Simulation summary

H2 adsorbed on a-SiO2 (4.1 OH nm⁻²) with adsorbed Mo(CO)5 formed from Mo(CO)6 by release of CO (1.45 nm² cell) was studied in r²SCAN+rVV10 (remark: not checked against measurements; one patch of a glass that a learned potential made; the slab has a lower form), where its ΔE_ads for the molecularly adsorbed state (negative = stable) equals -0.07 eV.
A Si atom (bonded to 4 C at 1.83 to 1.88 Å; 2.6 Å from the defect's centre; 5.1 Å into the 4H-SiC from the interface) at interstitial C (charge +1; spin moment 1 μB; 7.3 Å into the 4H-SiC from the interface) in a stack of 4H-SiC(11-20) with an overlayer of SiO2 was studied in r²SCAN ΔSCF on HSE06 geometries (remark: atoms' shifts narrowly missed their lab check; one small model of the interface; the mean of any spin-split line; the frozen core made Si's shifts 12% too large in test molecules), where its Si 2p BE shift vs. the same atom without the defect equals 0.40 eV.
The reaction PH3(g) + CH3* → PH2* + CH4(g) (exchange with a surface group; the molecule's H atom bonds to the surface group's C atom, and the rest of the molecule stays on the surface) at a surface Ga atom on otherwise clean GaAs(001)-c(4×4)α (a neighbouring As bears H, the dimer is the middle one of its block, 1.28 nm² cell) was studied in RPBE//r²SCAN+rVV10 (remark: not checked against measurements), where its ΔE‡ (from the adsorbed state) equals 1.52 eV, its transition-state energy relative to the separated reactants equals 1.37 eV and its reverse barrier from the adsorbed products equals 1.16 eV.
Within ωB97M-V//ωB97X-D3(BJ), the gas-phase reaction e + MoF4(NH2) → NH2⁺ + MoF4 + 2e (remark: not checked against measurements) is found to have a thermodynamic threshold (T = 0 K) of 14.04 eV.
N2H4* → NH2NH* + H* on Ir(111) at a MeCp precoverage of 1.9 nm⁻² (1.61 nm² cell) was studied in r²SCAN+rVV10//rev-vdW-DF2 (remark: not checked against measurements), where its energy of reaction with all species adsorbed separately equals -0.34 eV.
Within GGA-PBEsol, the bcc Mo(110) / C54 TiSi2(001) junction (listed from the bottom up, matched at 11:4 surface cells, strained by up to 2%, each crystal's close-packed rows turned from the last one's by 12°, with a the shortest axis and c the longest) (remark: the same calculation in r2SCAN missed its lab check; an idealized interface) is found to have a work of adhesion of TiSi2 on Mo of 4.32 J/m^2.
The reaction Co* + TiCl4(g) → [1 Ti in Co's place, with 2 Cl adsorbed]* + CoCl2(g) at a top Co atom (originally bonded to 5 O) on unpassivated CoO(100) surface (1.42 nm² cell) was studied in rev-vdW-DF2//r²SCAN+rVV10 (remark: not checked against measurements; a structure isn't fully relaxed; its electronic state is in doubt), where its ΔE_conv equals -1.22 eV.
Within RPA@PBEsol//r²SCAN+rVV10, AlMe3 adsorbed on β-Si3N4(0001) with 6.0 NH2 and 6.0 NH per nm² (coverage 0.67 per nm², intact) (remark: not checked against measurements; counts from the monomer, though the vapour can be largely dimers) is found to have an E_slab+ads − E_slab − E_ads,free of -1.27 eV.
atomic I adsorbed on Ni-terminated δ-Ni2Si(100) (axes b < a < c) was studied in RPBE//rev-vdW-DF2 (remark: the same calculation in rev-vdW-DF2 missed its lab check), where its chemisorption or physisorption energy (negative if bound) equals -2.54 eV and its formation energy w.r.t. HI(g) + H2(g) equals -1.50 eV.
CHCHCHCHCHCC on the (110) surface of molybdenum was studied in rev-vdW-DF2 (remark: this method missed its lab check), where its formation energy w.r.t. CH4(g) + H2(g) equals 4.95 eV.
Within r²SCAN-D4//ωB97X-D3(BJ), the gas-phase dissociation MoCp(CO)2(NO) → Mo(CO)2(NO) + Cp (remark: not checked against measurements; the double hybrid and the other functionals disagree) is found to have a bond dissociation energy at 0 K of 4.81 eV.
Within LAK on r²SCAN geometries, an O atom (bonded to 2 In and 1 Ga; to 3 In and 1 Ga without the defect; 2.76 Å from the defect) at an O vacancy (charge 0; the missing O was bonded to 2 In and 1 Ga; nearest metals In at 1.6 Å, In at 1.8 Å, Ga at 2.2 Å, Ga at 3.6 Å and Ga at 3.7 Å) in In-Ga-O in the amorphous phase (In:Ga at. ratio 1:1) (remark: such values missed their lab check; a learned potential made the glass) is found to have a ¹⁷O QCC (C_Q) of 4.56 MHz.
The prismatic stacking fault on (11-20) in silicon carbide (SiC) (P63mc) (with a shift of 1/2[1-101]) was studied in r²SCAN, where its expansion normal to the fault plane equals 0.151 Å.
Within RPBE on r²SCAN geometries, vacancy-mediated Au diffusion in tantalum carbide (TaC) (Fm-3m) (on C's site, paired with a vacancy of C) (remark: not checked against measurements; activation energies built on it missed their lab check) is found to have a migration barrier in all three dimensions of 3.30 eV and an energy of the highest solute–vacancy exchange transition state above the lowest-energy solute–vacancy pair of 3.14 eV.
Within PBEsol ΔSCF on r²SCAN geometries, As incorporated on the Al sublattice in α-alumina (charge -2, atom: As with 3 O at 2.00 Å, part of the defect) (remark: such values missed their lab check) is found to have an As 3d BE shift referenced to the arsenic-on-aluminum defect with charge +2 of -5.92 eV.
An O atom (bonded to 4 In at 2.15 to 2.45 Å) in In-Zn-O in the amorphous phase (In:Zn at. ratio 1:1) (defect-free, quenched sample 2) was studied in HSE06 on r²SCAN geometries (remark: such values missed their lab check; a learned potential made the glass), where its ¹⁷O QCC (C_Q) equals 1.78 MHz.